dried amorphous SiO2, with strained, exposed Si and 1.4 free OH per nm², band of the bend of OH bonded to Si (mixed with the Si-O stretch of OH bonded to Si; motion of the slab's own bonds; the higher in wavenumber of 2 such; one mode per cell), 1.5 nm² cell by r²SCAN+rVV10 (remark: one small patch, and a learned potential made the glass) → contribution of the assigned motion to the band 64 %
hydroxylated monoclinic HfO2(-111), with 2.3 terminal OH and 2.3 bridging OH per nm², band of the rock of CH3 bonded to C (mixed with the C-C stretch of CH3 bonded to C; the lower in wavenumber of 2 such; one mode per cell) at the reacting site after the step OH* + EtSH → SEt* + H2O, 1.3 nm² cell by r²SCAN+rVV10 (remark: the product may have lower forms) → contribution of the assigned motion to the band 49 %